First-principles data

bare Ir(111) surface, band of the skeletal bend at N bonded to two C and two Ir (mixed with the skeletal bend at Ir bonded to 9 Ir and N; the 3rd highest in wavenumber of 3 such; one mode per cell) at the reacting site before the step SiMe3* → SiMe2* + Me* (earlier: SiMe3(NMe2) dissociates at its bond to NMe2), simulation cell of 1.0 nm²; r2SCAN+rVV10; proportion of the band due to the named motion 49 %
α-cristobalite SiO2(101) with 4.9 single silanols per nm², band of the bend of OH bonded to Si (one mode per cell) at the reacting site after the step O-H* + Hf(OEt)4 → O-Hf(OEt)3* + EtOH, 1.6 nm² cell; r2SCAN+rVV10 (remark: the product may have lower forms); proportion of the band due to the named motion 57 %
hydroxylated α-Al₂O₃(0001) (15.3 bridging OH/nm²), band of the Mo-O stretch of O bonded to two Al and Mo (mixed with the Al-O stretch of OH bonded to two Al; Al-O stretch of O bonded to two Al and Mo; one mode per cell) at the reacting site after the step O-H* + MoOCl4 → O-MoOCl3* + HCl, simulation cell of 1.4 nm²; r2SCAN+rVV10 (remark: the product may have lower forms; less sure, as it couples to atoms that were held); proportion of the band due to the named motion 46 %
hydroxylated (0001) surface of hexagonal La₂O₃ with 10.0 OH groups per square nanometer, band of the symmetric La-O stretch of OH bonded to Hf and two La (mixed with the skeletal bend at Hf bonded to three Cl and three O; one mode per cell) at the reacting site before the step O-HfCl3* + H2O → O-HfCl2(OH)* + HCl (earlier: HfCl4 binds at O-H and loses Cl as HCl), simulation cell of 1.2 nm²; r2SCAN+rVV10 (remark: one of several forms of this termination; less sure, as it couples to atoms that were held); proportion of the band due to the named motion 29 %
bare Ru(0001), band of the rock of CH3 bonded to C (mixed with the O-C stretch of CH bonded to two C and O; the 2nd highest in wavenumber of 4 such; one mode per cell) at the reacting site after the step AlMe2(OiPr) → AlMe(OiPr)* + Me*, 1.0 nm² cell; r2SCAN+rVV10 (remark: the product may have lower forms); proportion of the band due to the named motion 65 %
zinc-blende ZnS(110), with one H2S for each top Zn, a third of them split into SH and H, band of the rock of CH3 bonded to Si (mixed with the antisymmetric Si-C stretch of CH3 bonded to Si; the 2nd highest in wavenumber of 3 such; 2 modes per cell) at the reacting site after the step S-H* + SiMe3(NMe2) → S-SiMe3* + HNMe2, 1.2 nm² cell; r2SCAN+rVV10 (remark: the product may have lower forms); proportion of the band due to the named motion 54 %
β-Si₃N₄(101̄0) surface terminated with 4.5 NH₂ and 4.5 NH per nm², band of the rock of CH3 bonded to N (the highest in wavenumber of 3 such; 3 modes per cell) at the reacting site after the step N-H* + Hf(NMe2)4 → N-Hf(NMe2)3* + HNMe2, simulation cell of 1.3 nm²; r2SCAN+rVV10 (remark: the product may have lower forms); proportion of the band due to the named motion 69 %
Si(100)-(2×1) with 0.5 ML OH and 0.5 ML H (one of each on every dimer, OH all on one side of the row), band of the bend of OH bonded to Si (mixed with the Si-O stretch of OH bonded to Si; motion of the slab's own bonds; one mode per cell) at the reacting site after the step O-H* + HfCl4 → O-HfCl3* + HCl, simulation cell of 1.2 nm²; r2SCAN+rVV10 (remark: the product may have lower forms); proportion of the band due to the named motion 52 %
bare Mo(110) surface, band of the symmetric stretch of H bonded to Mo and Si (mixed with the antisymmetric stretch of H bonded to Mo and Si; 2 modes per cell) at the reacting site after the step SiH2Cl2 → SiH2Cl* + Cl*, simulation cell of 1.1 nm²; r2SCAN+rVV10 (remark: the product may have lower forms); proportion of the band due to the named motion 71 %
amorphous InGaZnO4 with 6.9 OH per nm², band of the bend of OH bonded to Ga and In (mixed with the bend of OH bonded to Ga; the lower in wavenumber of 2 such; one mode per cell) at the reacting site after the step O-AlCl2* + H2O → O-AlCl(OH)* + HCl (earlier: AlCl3 monomer binds at O-H and loses Cl as HCl), 1.2 nm² cell; r2SCAN+rVV10 (remark: one small patch, and a learned potential made the glass; noisy force constants; the product may have lower forms); proportion of the band due to the named motion 68 %
Ge(110) surface with all other sites capped by H, band of the twist of BH2 bonded to two Ge (mixed with the wag of H bonded to B and Ge; one mode per cell) at the reacting site after the step B2H6(g) → BH3* + BH3(g) (at two bonded surface atoms (bare Ge and bare Ge)), simulation cell of 1.4 nm²; r2SCAN+rVV10 (remark: the product may have lower forms); proportion of the band due to the named motion 44 %
(1̄11)-oriented monoclinic HfO₂ with a bare surface, band of the Hf-Cl stretch of Cl bonded to Hf (one mode per cell) at the reacting site after the step HfCl3* → HfCl2* + Cl* (earlier: HfCl4 dissociates at its bond to Cl), simulation cell of 1.3 nm²; r2SCAN+rVV10 (remark: the product may have lower forms; less sure, as it couples to atoms that were held); proportion of the band due to the named motion 72 %